Computed values

formula & symmetry & theory & result & experiment \\
\hline
GaP & - & HSE06 hybrid DFT & calculated lowest direct bandgap 2.80 eV; calculated band gap with SOC 2.23 eV & smallest direct gap = 2.78 eV (zincblende, 300 K), band gap = 2.25 eV (p-type) \\
IrCo3Hf2 & R-3m & r2SCAN meta-GGA & Co NQCC (absolute value) 49.2 MHz; highest ν_NQR(Co) 10.2 MHz & - \\
Pd2RhNb & I4/mmm & r2SCAN meta-GGA & Nb 4d partial density of states at the Fermi level per eV per Nb atom 0.44; Rh 4d partial density of states at the Fermi level per eV per Rh atom 0.60; Pd 4d partial density of states at the Fermi level per eV per Pd atom 0.23 & - \\
Al2LaSr2Sb4 & C2/m & r²SCAN+rVV10 & Bader partial charge averaged over Sr sites 1.42 e; Bader partial charge averaged over La sites 1.50 e; Bader partial charge averaged over Al sites 1.39 e; Bader partial charge averaged over Sb sites -1.78 e & - \\